DFT results

crystal; symmetry; system; theory; result; expt.
O6 Sc1 Y3; R3; -; DFT-PBEsol; "crystallographic density Dx 5.008 g/cm³; avg. NN distance rNN 2.157 Å; lattice parameter along the a axis 5.646 Å; lattice parameter c 14.69 Å; average nearest-neighbor distance at the 6-coordinate Y site 2.274 Å"; -
B2 N1 Sb1; R3m; -; DFT-PBEsol; "crystallographic density Dx 5.510 g/cm³; avg. NN distance rNN 1.775 Å; lattice parameter along the a axis 3.195 Å; lattice parameter c 16.09 Å; average nearest-neighbor distance at the 4-coordinate Sb site 2.183 Å"; -
Au1 Cl3 In2; P-3m1; -; DFT-PBEsol; "crystallographic density Dx 5.618 g/cm³; avg. NN distance rNN 2.921 Å; lattice parameter along the a axis 4.214 Å; average nearest-neighbor distance at the 6-coordinate In site 3.102 Å"; -
Ba1 Hf2 O6 Sr1; P4/mmm; -; DFT-PBE; "crystallographic density Dx 7.764 g/cm³; avg. NN distance rNN 2.248 Å; lattice parameter along the a axis 4.170 Å; lattice parameter c 8.339 Å; mean first-shell distance at the Hf site 2.082 Å"; -
Ag5 Cu1 Sb2; Pmm2; -; DFT-PBE; "crystallographic density Dx 9.180 g/cm³; avg. NN distance rNN 2.923 Å; lattice parameter along the a axis 4.843 Å; lattice parameter b 5.920 Å; lattice parameter c 5.341 Å; average nearest-neighbor distance at the 12-coordinate Sb site 3.019 Å"; -
Cu4 Ge1 O8 Si1; I-4; -; DFT-PBE; "crystallographic density Dx 4.764 g/cm³; avg. NN distance rNN 1.789 Å; lattice parameter along the a axis 7.078 Å; lattice parameter c 6.718 Å; average nearest-neighbor distance at the 4-coordinate Cu site 1.971 Å"; -
Cu1 In1 O2; Pna2_1; -; DFT-PBE; "crystallographic density Dx 4.888 g/cm³; avg. NN distance rNN 1.894 Å; lattice parameter along the a axis 6.703 Å; lattice parameter b 6.592 Å; lattice parameter c 6.469 Å; shortest Cu nearest-neighbor distance 1.832 Å"; -
Nb1 S5 Se1 Sn2; P3m1; -; r2SCAN+D3(BJ); "crystallographic density Dx 4.720 g/cm³; avg. NN distance rNN 2.553 Å; lattice parameter along the a axis 3.598 Å; lattice parameter c 17.88 Å; average nearest-neighbor distance at the 6-coordinate Nb site 2.520 Å"; -
Ge2 Ti1 Y2; P4/mbm; -; DFT-PBE; "crystallographic density Dx 5.633 g/cm³; avg. NN distance rNN 2.772 Å; lattice parameter along the a axis 7.166 Å; lattice parameter c 4.258 Å; average nearest-neighbor distance at the 4-coordinate Ti site 2.813 Å"; -
ordered GaSb0.8As0.2; I-4m2; -; DFT-PBE; "crystallographic density Dx 5.258 g/cm³; avg. NN distance rNN 2.642 Å; lattice parameter along the a axis 4.342 Å; lattice parameter c 30.51 Å; average nearest-neighbor distance at the 4-coordinate Sb site 2.677 Å"; -
Sr2NiOsO6; P4/mmm; -; DFT-PBE; "crystallographic density Dx 7.004 g/cm³; avg. NN distance rNN 2.121 Å; lattice parameter along the a axis 5.585 Å; lattice parameter c 3.953 Å; average nearest-neighbor distance at the 6-coordinate Ni site 2.000 Å"; -
Li1 Pt1 Y2; Fm-3m; -; DFT-r2SCAN; "crystallographic density Dx 7.246 g/cm³; avg. NN distance rNN 3.046 Å; lattice parameter along the a axis 7.035 Å; average nearest-neighbor distance at the 8-coordinate Y site 3.046 Å"; -
rutile MgF2; -; initial symmetry Pnnm; DFT-PBE; "crystallographic density Dx 3.035 g/cm³; avg. NN distance rNN 2.016 Å; lattice parameter along the a axis 4.696 Å; lattice parameter c 3.091 Å; shortest Mg nearest-neighbor distance 2.016 Å"; density = 3.1 g/cm³ (sellaite), a = 4.62 Å (tP6)
Al1 Dy1 O3; R-3c; -; DFT-PBEsol; "crystallographic density Dx 7.827 g/cm³; avg. NN distance rNN 1.958 Å; lattice parameter along the a axis 5.259 Å; lattice parameter c 12.62 Å; average nearest-neighbor distance at the 12-coordinate Dy site 2.626 Å"; Al1 Dy1 O3 (perovskite, Pnma): density = 7.702 g/cm³ (from unit-cell volume)
Mg1 O1; Fm-3m; -; DFT-PBEsol; "crystallographic density Dx 3.588 g/cm³; avg. NN distance rNN 2.105 Å; lattice parameter along the a axis 4.210 Å; average nearest-neighbor distance at the 6-coordinate Mg site 2.105 Å"; density = 3.6 g/cm³ (periclase, 298 K), a = 4.2 Å (periclase, fully sintered)
CuPt-ordered GaSb0.5As0.5; -; -; DFT-PBEsol; "crystallographic density Dx 5.453 g/cm³; avg. NN distance rNN 2.503 Å; lattice parameter along the a axis 4.166 Å; lattice parameter c 20.43 Å; average nearest-neighbor distance at the 4-coordinate Sb site 2.603 Å"; -
cubic perovskite PbSnO3; Pm-3m; -; DFT-PBE; "crystallographic density Dx 8.855 g/cm³; avg. NN distance rNN 2.233 Å; lattice parameter along the a axis 4.124 Å; average nearest-neighbor distance at the 12-coordinate Pb site 2.916 Å"; PbSnO3 (phase not stated): density = 8.1 g/cm³
Al1 Sb1; I-4m2; -; DFT-PBEsol; "crystallographic density Dx 5.430 g/cm³; avg. NN distance rNN 2.821 Å; lattice parameter along the a axis 5.427 Å; lattice parameter c 3.089 Å; shortest Al nearest-neighbor distance 2.821 Å"; Al1 Sb1 (F-43m): density = 4.26 g/cm³ (300 K)
HfZrTi2Cr8; P3m1; -; DFT-PBE; "crystallographic density Dx 7.590 g/cm³; avg. NN distance rNN 2.566 Å; lattice parameter along the a axis 4.980 Å; lattice parameter c 7.959 Å; mean first-shell distance at the Cr site 2.655 Å"; -
C3 Hf2 V1; P2_1/m; -; DFT-r2SCAN; "crystallographic density Dx 10.91 g/cm³; avg. NN distance rNN 2.189 Å; lattice parameter along the a axis 5.489 Å; lattice parameter b 3.175 Å; lattice parameter c 7.753 Å; conventional-cell β 90.10 deg"; -
Be1 Pb1 S1 Se1; Pmm2; -; DFT-r2SCAN; "crystallographic density Dx 5.561 g/cm³; avg. NN distance rNN 2.376 Å; lattice parameter along the a axis 3.772 Å; lattice parameter b 3.976 Å; lattice parameter c 6.515 Å; average nearest-neighbor distance at the 4-coordinate Be site 2.241 Å"; -
Al5 Hg1; P2/m; -; DFT-PBE; "crystallographic density Dx 5.165 g/cm³; avg. NN distance rNN 2.820 Å; lattice parameter along the a axis 5.068 Å; lattice parameter b 2.966 Å; lattice parameter c 7.191 Å; conventional-cell β 93.79 deg"; -
S3 Se1 Ti1 V1; P3m1; -; PBE+D3(BJ); "crystallographic density Dx 4.193 g/cm³; avg. NN distance rNN 2.408 Å; lattice parameter along the a axis 3.261 Å; lattice parameter c 11.78 Å; average nearest-neighbor distance at the 6-coordinate V site 2.378 Å"; -
Hf1 N1; P6_3mc; -; DFT-PBE; "crystallographic density Dx 10.74 g/cm³; avg. NN distance rNN 2.123 Å; lattice parameter along the a axis 3.488 Å; lattice parameter c 5.647 Å; shortest Hf nearest-neighbor distance 2.123 Å"; Hf1 N1 (cubic, Fm-3m): density = 13.84 g/cm³ (theoretical)